r²SCAN predicts that MnSi (F-43m) has a near-Fermi-level density of states (DOS, window half-width ≈ 0.2 eV) of 0.470 states/eV per atom, an average band velocity magnitude at EF of 5.773 10⁵ m/s, a DOS spin polarization near EF of -5.68 % and a highest spin moment of any atom of 3.181 Bohr magnetons. Measurements on MnSi (B20, P213) find an ordered moment of 0.4 μB (for Mn, approximate, low-temperature helical phase).
PBE predicts that HfMoO5 (Pm) (uniaxially strained by +1.5% along [100]) has a maximum first-shell bond length around oxygen of 2.222 Å and a ⟨ε⊥⟩ of -0.391 %.